Calculated properties

tetragonal CuSc<sub>2</sub>Mg<sub>2</sub> [I4/mmm, no. 139]; DFT (LDA) (remark: doubtful: it includes the strain energy of another functional's geometry); ΔH<sub>f</sub>: -0.12 eV/atom
Sr3MoS6 [C2/m]; DFT-PBEsol; ΔH<sub>f</sub>: -1.28 eV/atom
rhombohedral IrIn<sub>3</sub>O [R-3c, no. 167]; DFT-PBEsol; ΔH<sub>f</sub>: -0.30 eV/atom
cubic TiHfBiKO<sub>6</sub> [F-43m, no. 216]; MACE-MPA-0 (machine-learned potential); ΔH<sub>f</sub>: -2.59 eV/atom
tetragonal Co<sub>3</sub>Nb [I4/mmm, no. 139]; PET-OMat-S (machine-learned potential); ΔH<sub>f</sub>: -0.08 eV/atom; vs measured: Co3Nb (phase not stated): formation enthalpy -14.1 kcal/mol (298 K)
rhombohedral Sn<sub>2</sub>Ge<sub>3</sub> [R3m, no. 160]; DFT-PBEsol; ΔH<sub>f</sub>: 0.04 eV/atom
tetragonal CuRuW [I4mm, no. 107]; RPA@r²SCAN; ΔH<sub>f</sub>: 0.20 eV/atom
ZnPbHg6Se8 [Pm]; DFT-r2SCAN (remark: doubtful: it includes the strain energy of another functional's geometry); ΔH<sub>f</sub>: -0.34 eV/atom